Calculated properties

Q: What does HSE06 give for K_i in beta-Si3N4 (#176) (remark: this charge state isn't settled)?
A: The distance from the K atom to its nearest neighbour, N (charge -1) is 2.49 Å.

Task: estimate the r²SCAN+rVV10 result for K_B in h-BN (remark: this charge state isn't settled).
Answer: distance from the K atom to its nearest neighbour, N (charge +1) 2.52 Å, displacement of the K atom from the lattice site (charge +1) 1.35 Å, distance from the K atom to its nearest neighbour, N (charge 0) 2.50 Å and displacement of the K atom from the lattice site (charge 0) 1.45 Å

Q: What does HSE06 give for K_Ga in GaN?
A: The distance from the K atom to its nearest neighbour, N (charge -2) is 2.36 Å and the displacement of the K atom from the lattice site (charge -2) is 0.24 Å.